Simulation summary

Formula	Symmetry	Case	observed	Theory	Remark	Result
β-WB	-	-	band gap = 0 eV (β, orthorhombic Bf CrB-type, metallic, no gap)	PW91	-	calculated E<sub>g</sub> 0.00 eV
Al1 B1 P1 Sb1	No. 156	at 3 GPa	-	PBEsol	without LO-TO splitting	highest Γ-point phonon frequency 683 cm^-1
HfTi2C3	P-3m1	-	-	PET-OMat-S (machine-learned potential)	-	ΔH<sub>f</sub> -0.88 eV/atom
La1 O3 Y1	No. 156	at 6 GPa	-	r²SCAN	-	calculated E<sub>g</sub> 4.57 eV